Simulation summary

1. ZrNbAs in I4/mmm, ε<sub>biax</sub> = -0.8% in the (001) plane: HSE calculated energy gap 0.00 eV
2. CaS<sub>3</sub> in Aea2: ωB97X calculated energy gap 6.83 eV
3. ordered Mo<sub>0.5</sub>W<sub>0.5</sub>O<sub>3</sub> in Pma2: HSE calculated energy gap 2.59 eV
4. CsRbZnTe in I-4m2: DD-r²SCANH calculated energy gap 2.87 eV
5. alpha-VIr, +2.4% [010] uniaxial strain, lateral dimensions fixed: WC calculated energy gap 0.00 eV
6. MnAlSi in Pnma: HSEsol calculated energy gap 1.92 eV
7. Cu<sub>2</sub>CdGeSe<sub>3</sub>Te in Cm, ε_[010] = -1%, uniaxial: r²SCANh calculated energy gap 0.67 eV
8. ordered In<sub>2</sub>CS<sub>0.5</sub>Se<sub>0.5</sub> in I-4: HSE12s calculated energy gap 1.36 eV
9. CaAl<sub>2</sub>P<sub>2</sub> in R-3m: vdW-DF3-opt2 calculated energy gap 0.22 eV
10. PtPbSe in Pca2<sub>1</sub>: r²SCAN calculated energy gap 0.00 eV
11. Mn2GeS4 in I-42m: GGA-PBEsol calculated energy gap 0.88 eV
12. NaMgSbO<sub>4</sub> in I-4, under 20 GPa: optB86b-vdW calculated energy gap 1.54 eV
13. Fe<sub>2</sub>BiSbO<sub>8</sub> in Immm, ε_[100] = +1.6%, uniaxial: PBEsol+DMFT calculated energy gap 0.98 eV
14. Li2HfN2 in P-3m1: vdW-DF2 calculated energy gap 1.94 eV
15. B4Se4ClF3 in Amm2: r²SCAN+D3(BJ) calculated energy gap 2.39 eV
16. Zr<sub>5</sub>W in C2/m: GGA-PBEsol calculated energy gap 0.00 eV